Cu1 Ga1 Mg2 S4 [I-42m, no. 121], cobalt replacing magnesium, under the most favorable growth conditions for the defect by r2SCAN with HSE06 band edges (remark: further charges may be stable) → formation energy with Fermi level at valence band top (charge +3) 0.62 eV, formation energy with Fermi level at valence band top (charge 0) -0.08 eV, formation energy with Fermi level at valence band top (charge -1) 2.41 eV
C4H12CaO10 [P-1], (001) surface, ending in O over H by r2SCAN+rVV10 → outer atoms move out from slab middle (O) -0.30 Å
Cu3 Fe2 Mg1 O8 [R-3m, no. 166], (11-20) surface, terminated by a half-occupied layer of Cu2O4, with CuMgFe2O4 beneath by r2SCAN → surface energy 1.30 J/m2
C4H14F2N2O10P2U2 [P-1, no. 2], (100) surface, O-terminated, with a half-occupied layer of F and H beneath, from the bulk band edges by r2SCAN+rVV10 → electron affinity 5.04 eV
β-CdP2 [P43212], Si on P's site, site 8b at 0.19 0.71 0.43 by r2SCAN with HSE06 band edges → transition level above valence band (+1/0) 0.27 eV, transition level below conduction band (+1/0) 1.88 eV, transition level above valence band (0/-1) 0.73 eV, transition level below conduction band (0/-1) 1.41 eV
Bi3InS6 [R3m], Bi vacancy, site 3a at 0 0 0, in the growth that favours it most by r2SCAN+rVV10 with HSE06 band edges → formation energy with Fermi level at valence band top (charge -3) 3.22 eV
Ag1 Ga1 Mg2 Te4 [I-42m, no. 121], hydrogen interstitial by HSE06 → transition level above valence band (+1/-1) 1.15 eV, transition level below conduction band (+1/-1) 1.03 eV
Cs1 O8 P2 Sb1 [P-3, no. 147], silicon replacing antimony, under the most favorable growth conditions for the defect by r2SCAN with HSE06 band edges (remark: further charges may be stable) → formation energy with Fermi level in mid gap 0.83 eV
rutile HfO2 [P42/mnm], interstitial O by HSE06 → transition level above valence band (0/-2) 2.29 eV, transition level below conduction band (0/-2) 3.34 eV
TiCoP [Pnma] by r2SCAN → nearest neighbours (Co–P) 2.23 Å, nearest neighbours (Ti–P) 2.51 Å
Nb3 Pb1 S6 [P63/mcm, no. 193], neutral niobium monovacancy, under niobium-rich conditions, on the 4c site at fractional coordinates 1/3, 2/3, 0.25 by r2SCAN → unrelaxed formation energy 5.67 eV, change of net moment 0.0 μB
Mg1 O4 Te1 [P2/c, no. 13], native magnesium interstitial by r2SCAN with HSE06 band edges (remark: further charges may be stable) → zero phonon line (hole capture at charge 0) 2.80 eV, relaxation energy (hole capture at charge 0) 0.94 eV, mean phonon energy (hole capture at charge 0) 68 meV, lower bound on the Huang Rhys factor (hole capture at charge 0) 13.8, classical barrier to nonradiative capture (hole capture at charge 0) 0.92 eV, emission peak if radiative (hole capture at charge 0) 1.86 eV
2H-AlN, lithium-yttrium pair (Li(Al)–Y(Al)) by r2SCAN (remark: the host may rearrange around Li_Al–Y_Al(+2); the host may rearrange around Li_Al–Y_Al(+1)) → transition level above valence band (+2/+1) -0.36 eV
B2 F2 O3 Sn1 [P31m, no. 157], tin monovacancy by r2SCAN+rVV10 with HSE06 band edges (remark: further charges may be stable) → transition level above valence band (-1/-2) 1.16 eV, transition level below conduction band (-1/-2) 4.65 eV
orthorhombic CaBi2Ta2O9, antisite bismuth on the tantalum sublattice, under the most favorable growth conditions for the defect by r2SCAN with HSE06 band edges → formation energy with Fermi level in mid gap 0.97 eV
Zn1.5Mg0.5PN3 [Cmc21, no. 36], random alloy by HSE06 → calculated band gap 4.41 eV
Ge1 Ni1 Pd1 [P4/nmm, no. 129], (100) surface, Ge1 Ni1 Pd1-terminated, with Ge1 Ni1 Pd1 beneath by r2SCAN → tensile surface stress averaged over directions 1.1 N/m
Zn2GeSiP4 [I-4], (110) surface, ending in ZnGeP2 over ZnSiP2, from the bulk band edges by r2SCAN → electron affinity 4.13 eV
AuAlGa [Fm-3m, no. 225], random alloy by r2SCAN → formation energy -0.35 eV/atom
4H-SiC, germanium hopping between interstitial positions, q = 0 by r2SCAN → migration barrier (within the (0 0 1) plane) 1.94 eV, upper bound on the migration barrier (in all three dimensions) 2.09 eV
RbF·H2O [Pnma, no. 62], (011) surface, H-terminated, with O, H and Rb beneath, from the bulk band edges by r2SCAN → ionization potential 6.18 eV
Bi1 O3 Y1 [Pnma, no. 62], fluorine replacing oxygen, Wyckoff 8d, x = 0.18, y = 0.57, z = 0.66 by r2SCAN with HSE06 band edges → emission width at 300 K (hole capture at charge 0) 0.70 eV
Ge1 O4 Sr2 [Fddd, no. 70], germanium monovacancy, under the most favorable growth conditions for the defect by r2SCAN with HSE06 band edges (remark: further charges may be stable) → formation energy with Fermi level at valence band top (charge +3) 0.81 eV, formation energy with Fermi level at valence band top (charge +2) 1.27 eV, formation energy with Fermi level at valence band top (charge +1) 2.53 eV, formation energy with Fermi level at valence band top (charge 0) 4.83 eV, formation energy with Fermi level at valence band top (charge -1) 8.12 eV, formation energy with Fermi level at valence band top (charge -2) 11.23 eV
S1 Se1 W1 [P-6m2, no. 187], sulfur monovacancy, under the most favorable growth conditions for the defect by r2SCAN+rVV10 with HSE06 band edges → formation energy with Fermi level in mid gap 2.28 eV